| crystal | space group | system | method | result | measured |
|---|---|---|---|---|---|
| WAlO4 | Cmmm | - | r²SCAN | a-axis lattice constant 6.333 Å; b lattice parameter 6.638 Å; c-axis lattice parameter 2.825 Å | - |
| RuPdAs | F-43m | - | r²SCAN | a-axis lattice constant 5.747 Å; crystallographic density D_x 9.884 g cm⁻³; average distance from each atom to its closest neighbor 2.488 Å; mean separation ⟨d⟩ between arsenic and its 8 closest neighbors 2.488 Å | - |
| wurtzite-stannite Cu2HgSiS4 | - | point defect Mo(Si), 1 in 4 | r²SCAN | a-axis lattice constant 7.656 Å; b lattice parameter 6.479 Å; c-axis lattice parameter 6.292 Å; average nearest-neighbor distance at the 4-coordinate dopant site 2.298 Å; per-atom volume change ΔV/V_0 1.535 % | - |
| Sr2Au | Pnnm, no. 58 | - | r²SCAN | a-axis lattice constant 7.252 Å; b lattice parameter 7.589 Å; c-axis lattice parameter 4.530 Å; crystallographic density D_x 4.958 g cm⁻³; average distance from each atom to its closest neighbor 3.124 Å; closest atom–atom distance 3.124 Å | - |
| chalcopyrite lithium aluminum telluride | - | point defect Zn(Al), 1 in 10 | r²SCAN | a-axis lattice constant 6.392 Å; c-axis lattice parameter 11.78 Å; average nearest-neighbor distance at the 4-coordinate dopant site 2.645 Å; per-atom volume change ΔV/V_0 -0.333 % | - |
| Ca4InSb | P4/mmm, no. 123 | point defect P(Sb), 1 in 4 | r²SCAN | a-axis lattice constant 5.306 Å; c-axis lattice parameter 7.427 Å; average nearest-neighbor distance at the 8-coordinate dopant site 3.177 Å; per-atom volume change ΔV/V_0 -2.731 % | - |
| RuRh4Pt7 | P-3m1 | Cu substituting for Pt (site 1 of 4), 3.57% Cu | r²SCAN | a-axis lattice constant 2.740 Å; c-axis lattice parameter 26.88 Å; average nearest-neighbor distance at the 12-coordinate dopant site 2.713 Å; per-atom volume change ΔV/V_0 -0.431 % | - |
| TaPd2 | Immm, no. 71 | point defect Sn(Pd), 1 in 18 | r²SCAN | a-axis lattice constant 2.845 Å; b lattice parameter 3.928 Å; c-axis lattice parameter 8.454 Å; average nearest-neighbor distance at the 12-coordinate dopant site 2.858 Å; per-atom volume change ΔV/V_0 1.359 % | - |
| ZnCrPO5 | P-1 | Au substituting for Zn, 1 in 4 | HSE | a-axis lattice constant 5.284 Å; b lattice parameter 5.387 Å; c-axis lattice parameter 7.136 Å; average nearest-neighbor distance at the 3-coordinate dopant site 2.192 Å; per-atom volume change ΔV/V_0 -0.818 % | - |
| SnGe9 | Cm, no. 8 | point defect In(Ge) (site 4 of 5), 1 in 27 | GGA-PBEsol | a-axis lattice constant 7.093 Å; b lattice parameter 20.49 Å; c-axis lattice parameter 4.094 Å; average nearest-neighbor distance at the 4-coordinate dopant site 2.588 Å; per-atom volume change ΔV/V_0 1.381 % | - |
| 4H-niobium diselenide | P-6m2, no. 187 | - | r²SCAN+D3(BJ) | a-axis lattice constant 3.458 Å; c-axis lattice parameter 25.24 Å | a = 3.44, c = 25.24 Å (4Ha) |
| Zr2Ti3RuN6 | C2/m, no. 12 | point defect C(N) (site 1 of 2), 4.17% C | r²SCAN | a-axis lattice constant 5.344 Å; b lattice parameter 9.267 Å; c-axis lattice parameter 5.384 Å; per-atom volume change ΔV/V_0 0.261 % | - |
| NaAgF4 | Fmmm, no. 69 | point defect Ca(Na), 1 in 4 | r²SCAN | a-axis lattice constant 7.766 Å; b lattice parameter 7.771 Å; c-axis lattice parameter 10.51 Å; average nearest-neighbor distance at the 8-coordinate dopant site 2.338 Å; per-atom volume change ΔV/V_0 1.480 % | - |
| Sc4SeS2 | R-3m, no. 166 | - | r²SCAN | a-axis lattice constant 3.664 Å; c-axis lattice parameter 35.75 Å | - |
| Sr3Pd2Cd2 | Immm, no. 71 | - | r²SCAN | a-axis lattice constant 4.477 Å; b lattice parameter 4.465 Å; c-axis lattice parameter 20.41 Å; crystallographic density D_x 5.702 g cm⁻³; average distance from each atom to its closest neighbor 2.997 Å; mean separation ⟨d⟩ between strontium and its 7 closest neighbors 3.351 Å | - |
| D022 NbPd3 | I4/mmm | V substituting for Pd (site 2 of 2), 1 in 27 | r²SCAN | a-axis lattice constant 3.905 Å; c-axis lattice parameter 8.027 Å; average nearest-neighbor distance at the 12-coordinate dopant site 2.782 Å; per-atom volume change ΔV/V_0 0.243 % | - |
| BaN3Cl | P21/m, no. 11 | - | HSE | a-axis lattice constant 5.606 Å; b lattice parameter 4.525 Å; c-axis lattice parameter 7.899 Å; crystallographic density D_x 3.631 g cm⁻³; average distance from each atom to its closest neighbor 1.920 Å; β (conventional cell) 101.4 deg | - |
| Bi3Se3O | P63/m, no. 176 | - | r²SCAN | a-axis lattice constant 8.694 Å; c-axis lattice parameter 6.107 Å | - |
| AuSnBi | P3m1 | Al substituting for Sn, 1 in 9 | r²SCAN | a-axis lattice constant 4.292 Å; c-axis lattice parameter 5.051 Å; average nearest-neighbor distance at the 3-coordinate dopant site 2.546 Å; per-atom volume change ΔV/V_0 -0.899 % | - |
| spinel ZnGa2O4 | Fd-3m | Ni substituting for Zn, 1 in 4 | r²SCAN | a-axis lattice constant 8.326 Å; average nearest-neighbor distance at the 4-coordinate dopant site 1.963 Å; per-atom volume change ΔV/V_0 -0.086 % | - |
| Zn2SeTe | Pmm2, no. 25 | point defect Cl(Se) (site 2 of 2), 1 in 6 | r²SCAN | a-axis lattice constant 4.217 Å; b lattice parameter 12.54 Å; c-axis lattice parameter 5.923 Å; average nearest-neighbor distance at the 4-coordinate dopant site 2.648 Å; per-atom volume change ΔV/V_0 2.143 % | - |
| fluorite calcium fluoride | - | point defect Mn(Ca), 1 in 8 | r²SCAN | a-axis lattice constant 5.404 Å; average nearest-neighbor distance at the 8-coordinate dopant site 2.285 Å; per-atom volume change ΔV/V_0 -1.910 % | - |
| Mg2HfGa5 | I4/mmm, no. 139 | - | r²SCAN | a-axis lattice constant 4.006 Å; c-axis lattice parameter 17.24 Å; crystallographic density D_x 6.910 g cm⁻³; average distance from each atom to its closest neighbor 2.833 Å; closest atom–atom distance 2.833 Å | - |
| 2H-ScCuO2 | P63/mmc | Ce substituting for Sc, 1 in 8 | GGA-PBEsol | a-axis lattice constant 3.270 Å; c-axis lattice parameter 11.27 Å; average nearest-neighbor distance at the 6-coordinate dopant site 2.285 Å; per-atom volume change ΔV/V_0 4.104 % | - |
| Ni6Cu3Sn2Sb | P-3m1, no. 164 | point defect Au(Ni) (next to 4 Cu, 1 Sb and 3 Sn), 1 in 24 | r²SCAN | a-axis lattice constant 4.207 Å; c-axis lattice parameter 10.30 Å; average nearest-neighbor distance at the 8-coordinate dopant site 2.688 Å; per-atom volume change ΔV/V_0 1.511 % | - |
| TiSiC2 | P-4m2, no. 115 | point defect P(C), 6.25% P | r²SCAN | a-axis lattice constant 3.213 Å; c-axis lattice parameter 4.700 Å; average nearest-neighbor distance at the 4-coordinate dopant site 2.289 Å; per-atom volume change ΔV/V_0 3.360 % | - |
| SrCa3Au4 | P4/mmm, no. 123 | - | r²SCAN | a-axis lattice constant 5.199 Å; c-axis lattice parameter 7.263 Å | - |
| Cu3Au-type Pt3Sn | - | point defect Y(Sn), 1 in 8 | r²SCAN | a-axis lattice constant 4.034 Å; average nearest-neighbor distance at the 12-coordinate dopant site 2.875 Å; per-atom volume change ΔV/V_0 0.655 % | - |
| Ta8Nb2C5 | P-1, no. 2 | - | r²SCAN | a-axis lattice constant 3.116 Å; b lattice parameter 7.320 Å; c-axis lattice parameter 9.615 Å | - |
| AgInP2Se6 | P-31c, no. 163 | point defect Mg(Ag), 1 in 4 | r²SCAN+D3(BJ) | a-axis lattice constant 6.505 Å; c-axis lattice parameter 13.39 Å; average nearest-neighbor distance at the 6-coordinate dopant site 2.726 Å; per-atom volume change ΔV/V_0 0.492 % | - |
| NaLa2FeO6 | R-3 | Mn substituting for Fe, 1 in 4 | r²SCAN | a-axis lattice constant 5.681 Å; c-axis lattice parameter 13.18 Å; average nearest-neighbor distance at the 6-coordinate dopant site 1.858 Å; per-atom volume change ΔV/V_0 0.252 % | - |
| YScGa | - | (100) film, about 8 Å thick (on the ordered crystal's own axes) | GGA-PBEsol | a-axis lattice constant 4.460 Å; b lattice parameter 8.163 Å; average distance from each atom to its closest neighbor 2.795 Å; thickness between the outermost atoms 6.417 Å | - |